Computed values

With r²SCAN, we obtain for the (010) surface of B5P2AsSb2 (Imm2) (3.4 Å film) a theoretical Eg^dir of 1.286 eV. Calculations on Pb₅S₃SeTe (#44) with GGA-PBEsol yield a minimum optical phonon frequency ω_min at the Γ point (imaginary modes negative) of -31.46 cm⁻¹. With HSE12, we obtain for Sr₂Ca(110) (#139) (14.5 Å slab) an E_vac − EF of 2.62 eV. Calculations on substitutional niobium on the silicon site in orthorhombic zinc silicon nitride (1 out of 8) with SevenNet-0 (machine-learned potential) yield an energy of substitution of 2.09 eV. With GGA-PBEsol, we obtain for Sr₅Se₄Te (#87) a Debye temperature ΘD from the average sound velocity of 252.7 K. Calculations on La₆NSe₃S₂ (#12) with GGA-PBEsol yield an average DOS within approximately ±0.4 eV of the Fermi level of 0.447 states/eV per atom, a shear modulus (VRH average) of 44.51 GPa, a Hill Young's modulus EH of 113.7 GPa, a Poisson's ratio from the Hill-averaged bulk and shear moduli of 0.278, a polycrystalline P-wave velocity of 4.740 km s⁻¹ and an isotropic aggregate VS of 2.630 km s⁻¹. With r²SCAN, we obtain for V₂Al₃(001) (#213) (11.6 Å slab) an average nearest-neighbor distance of 2.560 angstrom, a separation of the film's two opposite outermost atomic planes of 10.85 angstrom and a smallest interatomic separation of 2.314 angstrom. Calculations on the (110) surface of LiGaO2 (I-42d) (7.9 Å film) with r²SCAN yield a surface energy γ of 1.44 J m-2. With r2SCAN+SOC, we obtain for ThP₂S₆ (#84) a theoretical band gap of 2.93 eV. Calculations on substitutional gallium on the titanium site in Ti₄Co₇Ge₆ (#229) (1 out of 8) with GGA-PBEsol yield an average DOS within approximately ±0.4 eV of the Fermi level of 0.743 states/eV per atom. Calculations on a neutral Rh vacancy in CuRh2O4 (Fd-3m) (28-atom cell, from the pure elements) with WC (remark: doubtful: it includes the strain energy of another functional's geometry) yield an E_f of 1.45 eV. Calculations on PbCuF₄(010) (#12) (11.5 Å slab) with SevenNet-l3i5 (machine-learned potential) yield a surface energy γ of 0.27 J m-2. With HSE, we obtain for ScGa₂CrO₆ (#146) a bulk modulus K of 214 GPa. With GGA-PBEsol, we obtain for MgScZr (I4mm) a ΔHf of -0.04 eV atom⁻¹. Calculations on a neutral Ir-on-Ga antisite in IrCoGa2 (Fm-3m) (32-atom cell) with GGA-PBEsol yield an average DOS within approximately ±0.4 eV of the Fermi level of 0.586 states/eV per atom, a spin polarisation near the Fermi level of 7.92 % and a largest atomic spin magnetic moment of 0.580 μ_B. Calculations on Ti5MoC6 (C2/m) with GGA-PBEsol yield an average volume per atom of 9.9 Å3/atom. With r²SCAN, we obtain for substitutional germanium on the aluminum site (next to 6 Al and 8 Ru) in Ru₃AuAl₄ (#47) (1 out of 16) an energy of substitution of 1.09 eV. Calculations on substitutional carbon on the nitrogen site (site 1 of 3) in N₅S₅Cl (#15) (1 out of 20) with SevenNet-l3i5+D3(BJ) (machine-learned potential) yield an energy of substitution of 1.86 eV. Calculations on a neutral vacancy on the indium sublattice (4-fold site) in Ni₃In₇ (#229) (Ni-rich case, periodic cell with 40 atoms) with BEEF-vdW (remark: doubtful: it includes the strain energy of another functional's geometry) yield an E_f of 1.40 eV. With GAM, we obtain for Li substituting for Al in AlB2 (P6/mmm) (1 in 24) an average DOS within approximately ±0.4 eV of the Fermi level of 0.117 states/eV per atom. Calculations on a neutral vacancy on the iridium sublattice in Sc₄IrNiCu₂ (#166) (32-site supercell, all Δμ = 0 relative to the elemental phases) with BEEF-vdW (remark: doubtful: it includes the strain energy of another functional's geometry) yield an E_f of 2.94 eV. Calculations on neutral antisite chromium on the aluminum sublattice in Ti₄CrAlN₂ (#187) (supercell of 32 atoms) with GGA-PBEsol yield an average outward displacement of the defect's nearest neighbors of -0.001 angstrom and a largest displacement of a host atom of 0.009 angstrom. With GGA-PBEsol, we obtain for a neutral vacancy on the zinc sublattice in SrAg₂Zn (#166) (supercell of 32 atoms) an average DOS within approximately ±0.4 eV of the Fermi level of 0.429 states/eV per atom. Calculations on a neutral xenon interstitial in Sr₂AuGa₄Ge₃ (#115) (supercell of 40 atoms) with GGA-PBEsol yield an average DOS within approximately ±0.4 eV of the Fermi level of 0.304 states/eV per atom. Calculations on MgZn₂O₃(010) (#9) (9.6 Å slab) with rigid-ion Morse (force field) yield a surface energy γ of 1.29 J m-2. Calculations on a neutral Pt vacancy in Y2PtNiC (P4/mmm) (30-atom cell, from the pure elements) with HSE (remark: doubtful: it includes the strain energy of another functional's geometry) yield an E_f of 2.28 eV. With HSE, we obtain for TiVCoAl (F-43m) (remark: doubtful) a magnetic moment of 0.75 μ_B/atom. With HSE, we obtain for the (111) surface of Rb2PdI6 (Fm-3m) (19.1 Å film) an electron affinity χ of 5.33 eV. With HSE, we obtain for tetragonal dizinc titanate a theoretical largest gap near EF of 4.165 eV and a theoretical energy gap between occupied and unoccupied states of 4.165 eV. Measurements on Zn2TiO4 (cubic inverse spinel, Fd-3m) find an optical gap of 3.44 eV (direct Tauc plot, phase assigned within multiphase powder, diffuse reflectance Tauc plot). Calculations on SrBi₂O₆ (#162) with r²SCAN yield an electron effective mass m* of 0.41 m_0. Calculations on Ta₂SnO₆ (#15) with PBEsol0+SOC yield a theoretical band gap of 3.65 eV. Calculations on Ag₅Cu(110) (#123) (8.1 Å slab) with r²SCAN yield a surface energy γ of 1.08 J m-2.